DFT results

compound  space group  system  functional  remark  result
H-capped silicon (100)-(2×1) surface, one H on each atom of the dimers  -  reaction Si-H* + MoO2Cl2 → Si-Cl* + MoHO2Cl at a full inhibitor layer of butylphosphonic acid (bound by BuPO3H2 + H* → PC4H10O3* + H2; 5.1 per nm²), less one molecule per cell,, supercell area 1.18 nm², p_gas = 10 Pa  transition-state theory on HSE06-D3(BJ)//r2SCAN+rVV10  not checked against measurements; from a constrained structure, not a true saddle; with estimated vibrations  Arrhenius activation energy at 400 °C, relative to the adsorbed state 1.42 eV; log10 of the forward rate constant from the adsorbed state (s⁻¹) at 400 °C 2.6; lg(k_rev/s⁻¹), T = 400 °C 5.3; log10 of the reactive uptake coefficient at 400 °C -8.4
pristine rhodium (111) substrate  -  Si atom (bonded to O and 3 C) of intact adsorbed SiMe3(OMe), coverage 1.01 × 10¹⁴ cm⁻²  RPBE ΔSCF on r2SCAN+rVV10 geometries  its lab check passed, but had no case like this; the hole is probably overscreened in this small cell  Fermi-referenced Si 2p3/2 XPS binding energy calibrated to a single measured peak 101.05 eV
clean (0001) surface of ruthenium  -  (cyclopentadienyl)tris(dimethylamido)hafnium adsorbed on a full inhibitor layer of hexanethiol (bound by HexSH → C6H13S* + ½ H2; 5.7 per nm²), simulation cell cross-section 1.57 nm²  rev-vdW-DF2//r2SCAN+rVV10  not checked against measurements  adsorption energy for molecular (undissociated) adsorption, negative if favorable -0.41 eV
N₃Nb₄  I4/mmm  cobalt hopping between interstitial positions  RPBE on r2SCAN geometries  not checked against measurements  migration barrier in all three dimensions 3.48 eV; E_sol of Co at the highest saddle point (μ_Co = E_bulk) 5.86 eV
the reaction SiCl2* → SiCl* + Cl* on Ru/Si-terminated CsCl-type RuSi(110)  -  -  harmonic transition-state theory on r2SCAN+rVV10//rev-vdW-DF2  the same calculation in rev-vdW-DF2 missed its lab check on barriers  log10 of the forward rate coefficient in s⁻¹ at 200 °C 6.4; log10 of the forward rate coefficient in s⁻¹ at 300 °C 7.4; log10 of the forward rate coefficient in s⁻¹ at 400 °C 8.2; common logarithm of the rate constant of the back reaction in s⁻¹ per site, at 300 °C and unit coverages 10.7; log10 of the fraction of gas-phase collisions with the surface that lead to reaction at 300 °C 0.0
amorphous SiBCN with 8 at.% H (Si₂₈B₂₄N₅₄C₈H₁₀ model)  -  reaction Si-C + H2 → Si-H + H-C of one molecule with one Si-C bond, average of 3 typical bonds  PBE0-D3(BJ) on r2SCAN+rVV10 geometries  barely checked against measurements; the glass is a bond-switching model; this glass's gap and easiest reactions may be those of defects; probably about 0.2 eV too low, to judge by coupled cluster on molecules; many such bonds gave no path  barrier height ΔE‡ relative to the infinitely separated molecule and glass 2.91 eV; E_act with respect to the molecule's most favorable state next to the bond 1.54 eV
InGaZnO₄ (R3m) with [Al_Ga] = 4.9×10²⁰ cm⁻³ (4% of all Ga sites)  -  crystal with separate Ga and Zn layers, neutral dopants in a periodic supercell, undoped r2SCAN lattice parameters, without SOC  LAK on r2SCAN geometries  not checked against measurements  ΔE_VBM (doped minus undoped, host cores aligned) -0.004 eV; spectral weight PKm(k) of the valence band edge state 100 %; fraction of the valence band edge state on aluminum 0.0 %; EC(doped) − EC(undoped) with the host cores aligned 0.016 eV; conduction-band-edge spectral weight after doping 100 %; fraction of the conduction band edge state on aluminum 0.4 %
Mo(NH)F6 adsorbed on Mo/N-terminated β-Mo2N(001)  -  -  RPBE//rev-vdW-DF2  the same calculation in rev-vdW-DF2 missed its lab check; some starts fell apart, so it may be short-lived  formation energy (reference phases: Mo(s), HF(g), NH₃(g), H₂(g)) -3.14 eV